DFT results

Formula & Symmetry & System & Functional & Remark & Result & experimental value \\
\hline
GeS2 & P42/nmc & - & GW (G0W0 from r²SCAN) & - & calculated widest band gap in the vicinity of the Fermi level 2.697 eV; calculated HOMO-LUMO energy gap ΔE$_{HL}$ 2.697 eV & GeS2 (phase not stated): band gap = 3.4 eV \\
As$_{2}$O$_{3}$ & - & $\mathrm{Si_{As}}$ (site 2 of 2) in a sheet, site fraction 1/8 & HLE17 & - & calculated widest band gap in the vicinity of the Fermi level 3.292 eV; calculated HOMO-LUMO energy gap ΔE$_{HL}$ 3.292 eV & - \\
RuFeRhGa & F-43m, no. 216 & (110)-oriented surface, d$_{slab}$ = 8.4 Å & WC & - & density of electronic states g(E) within roughly 0.2 eV on either side of the Fermi level 0.888 states/eV per atom; spin polarization near the Fermi level 22.06 %; largest atomic spin magnetic moment 3.078 μ_B & - \\
Ni5Cu7 & Pmm2 & neutral Ni vacancy (site 2 of 5), 48-atom cell, Ni-rich & DFT-r2SCAN & - & ΔE$_{f}$ 1.11 eV & - \\
enargite-type Cu$_{3}$PSe$_{4}$ & - & $\mathrm{C_{Se}}$ (site 2 of 3), site fraction 1/16 & DFT-HSE06 & doubtful: it includes the strain energy of another functional's geometry & substitution energy E$_{sub}$ 3.62 eV & - \\
CrS$_{2}$ & R3m, no. 160 & two-dimensional (2D) nanosheet, 3-layer & rMGGAC & - & hole effective mass m$_{h}$* harmonically averaged over directions 1.845 m_e & - \\
BaSr2Zn & P4mm & (110) surface, 8.5 Å film & DFT-HSE06 & doubtful & density of electronic states g(E) within roughly 0.2 eV on either side of the Fermi level 1.176 states/eV per atom & - \\
Li$_{2}$TlCl$_{3}$ & Immm, no. 71 & - & DFT-PBEsol & - & aggregate shear-wave velocity V$_{S}$ 1.774 km/s; θ$_{D}$^el 211.6 K & - \\
Ca$_{4}$O$_{3}$F$_{2}$ & C2/m, no. 12 & (001)-oriented surface, d$_{slab}$ = 14.3 Å & HSE03 & doubtful: it includes the strain energy of another functional's geometry & surface energy 0.37 J/m2 & - \\
Heusler MnCo$_{2}$Sn & - & - & DFT-r2SCAN & - & density of electronic states g(E) within roughly 0.4 eV on either side of the Fermi level 0.545 states/eV per atom; spin polarization near the Fermi level 1.04 %; largest atomic spin magnetic moment 3.460 μ_B & ordered moment = 3.6 μB (L2_1, for Mn) \\
HfTiNbPd & P4mm, no. 99 & (110)-oriented surface, d$_{slab}$ = 9.2 Å & DFT-PBEsol & - & workfunction 4.22 eV & - \\
InBSb$_{2}$ & P3m1, no. 156 & (11-20)-oriented surface, d$_{slab}$ = 8.1 Å & r²SCAN+D3(BJ) & - & conduction band minimum below the vacuum level 4.25 eV & - \\
cubic inverse perovskite Ca$_{3}$GeO & - & $\mathrm{Si_{O}}$, site fraction 1/8 & DFT-r2SCAN & doubtful: the moment doesn't fit the electron count, so bands are partly filled on this k-mesh & total magnetic moment per cell 1.25 μ_B; largest atomic spin magnetic moment 0.312 μ_B & - \\
Fr$_{2}$N$_{2}$Br & C2/m, no. 12 & (010)-oriented surface, d$_{slab}$ = 5.0 Å & DFT-PBEsol & - & density of electronic states g(E) within roughly 0.2 eV on either side of the Fermi level 0.872 states/eV per atom & - \\
Cd5S4Te & I-4m2 & (100) surface, 4.2 Å film & HSE12 & - & calculated E$_{g}$ 2.62 eV & CdS0.8Te0.2 (alloy, wurtzite, P63mc): optical gap = 2.0 eV (film, direct allowed transition, optical transmission) \\
ordered Cd$_{0.2}$Hg$_{0.8}$S$_{0.2}$Se$_{0.8}$ & Imm2, no. 44 & (010)-oriented surface, d$_{slab}$ = 6.5 Å & DFT-HSE06 & doubtful: it includes the strain energy of another functional's geometry & surface energy 0.22 J/m2 & - \\
ScGaAlP$_{3}$ & C222, no. 21 & - & DFT-PBEsol & - & ΔH$_{f}$ -0.56 eV/atom & - \\
CsRbHgTe & F-43m, no. 216 & $\mathrm{As_{Te}}$, site fraction 1/8 & DFT-HSE06 & doubtful: it includes the strain energy of another functional's geometry & substitution energy E$_{sub}$ 2.72 eV & - \\
Ti$_{4}$InN$_{2}$S & P-6m2, no. 187 & $\mathrm{V_{S}}^{×}$, 32-atom simulation cell & r²SCAN+rVV10 & - & density of electronic states g(E) within roughly 0.4 eV on either side of the Fermi level 0.547 states/eV per atom & - \\
GaAl3N3Sb & P3m1 & sheet, 2 layers & HISS+SOC & doubtful & workfunction 4.83 eV & - \\
Ge$_{4}$C & C2/m, no. 12 & (110)-oriented surface, d$_{slab}$ = 3.6 Å & DFT-HSE06 & doubtful & conduction band minimum below the vacuum level 4.50 eV & - \\
La$_{3}$YNi$_{8}$ & Cm, no. 8 & $\mathrm{V_{Ni}}^{×}$ (site 1 of 4), 36-atom simulation cell & DFT-r2SCAN & - & average displacement of first-nearest-neighbor atoms away from the defect site 0.081 Å; maximum atomic displacement in the host lattice 0.532 Å & - \\
Tl$_{2}$VF$_{6}$ & Fm-3m, no. 225 & - & optB86b-vdW+U & - & largest atomic spin magnetic moment 1.119 μ_B & - \\
LaInAl & P31m & Ge substituting for In, 1 in 9 & DFT-PBEsol & - & density of electronic states g(E) within roughly 0.4 eV on either side of the Fermi level 0.625 states/eV per atom & - \\